Calculated properties

Compound; Space group; Functional; Remark; Mixing enthalpy with respect to P63/mmc Hf3In and P63/mmc Hf3Pb [meV/atom]
Hf6InPb; P-6m2; SevenNet-0 (machine-learned potential); doubtful: the cell and its end members may not have kept one structure; 5.715